Computed values

When Ca3NbVO8 [Cm] is calculated with r2SCAN (remark: doubtful: the cell and its end members may not have kept one structure), the Ca3V2O8–Ca3Nb2O8 mixing energy (C2/m endmembers as reference) is 12.62 meV atom⁻¹.
We ran B3LYP on LuNbS4 [I41/a] and found that its calculated band gap is 1.8 eV.
We ran HSE06 on SrCaZrPbO6 [R3] (+0.8% [1-100] uniaxial strain) and found that its calculated minimum vertical band gap is 4.043 eV.
We ran PBEsol on Ti2Pd [Fmmm] and found that its D(E) averaged from about 0.4 eV below to about 0.4 eV above EF is 0.767 states/eV per atom and its highest zone-center phonon frequency of the computed cell is 319.8 cm-1.
We ran LDA+U on ZnSiN2 [P3m1] and found that its hole effective mass (harmonic mean over directions) is 0.736 m0.
We ran TPSSh on Tl3NbSe4 [I-43m] and found that its calculated minimum vertical band gap is 2.630 eV.
When TiMoS2Te2 [P3m1] ([11-20]–[0001] shear strain: +4.5%) is calculated with r²SCAN+D3(BJ), the D(E) averaged from about 0.2 eV below to about 0.2 eV above EF is 0.241 states/eV per atom, the E(ε) − E(0) is 1.380 meV atom⁻¹ and the τ is 0.370 GPa.
We ran vdW-DF-cx on Ga2AlN2P [P3m1] and found that its D(E) averaged from about 0.2 eV below to about 0.2 eV above EF is 0.092 states/eV per atom.
We ran PBEsol on Mn3Ga2Al [Cmmm] and found that its longitudinal wave velocity of the polycrystalline aggregate is 6.009 km s⁻¹, its S-wave velocity of the polycrystalline material is 3.362 km s⁻¹ and its elastic Debye temperature θD is 477.1 K.
When Mg5ZnO6 [P-4m2] (pressure: 1.5 GPa) is calculated with r2SCAN, the volumetric strain is -1.362 %.
We ran r2SCAN on SnPb3Cl8 [Cm] and found that its volume is 30 Å3/atom.
We ran PBEsol on Y3LuZn2In2 [I4mm] and found that its volume is 23 Å3/atom.